At the HSE06 level, CaYFe2O5 in P4/mmm shows a formation energy of -2.4 eV/atom.
According to MACE-MPA-0 (machine-learned potential), Na2CdCl4 in C2/m has a formation energy of -1.6 eV/atom.
At the MACE-MPA-0 (machine-learned potential) level, zirconium platinum silicide (ZrPt<sub>2</sub>Si<sub>3</sub>) in I4/mmm shows a formation energy of -0.7 eV/atom.
According to SevenNet-l3i5 (machine-learned potential), CrRh<sub>6</sub>Ru intermetallic in P4/mmm has a formation energy of 0.0 eV/atom.
At the PBEsol level, Li3WO3H3 in R3 shows a formation energy of -1.3 eV/atom.
According to rVV10, W<sub>2</sub>Se<sub>3</sub>Te in R3m has a formation energy of -0.3 eV/atom.
According to LDA, W<sub>2</sub>MoS<sub>4</sub>Se<sub>2</sub> in P-6m2 (remark: doubtful: it includes the strain energy of another functional's geometry) has a formation energy of -0.9 eV/atom.
According to HSE06, gadolinium hafnium oxide (Gd<sub>3</sub>HfO) in P-4m2 has a formation energy of -1.0 eV/atom.
According to PBEsol, Fe<sub>3</sub>Co<sub>2</sub>Pt<sub>6</sub>Ni intermetallic in Amm2 has a formation energy of -0.2 eV/atom.
At the r2SCAN level, gold nickel arsenide (Au<sub>5</sub>NiAs) in P4/mmm shows a formation energy of 0.2 eV/atom.
At the MACE-MPA-0 (machine-learned potential) level, barium gold nickel antimonide (Ba<sub>2</sub>AuNiSb<sub>2</sub>) in P-6m2 shows a formation energy of -0.7 eV/atom.
According to HSE06, Pt2HfGe2 in I4/mmm (remark: doubtful: it includes the strain energy of another functional's geometry) has a formation energy of -0.5 eV/atom.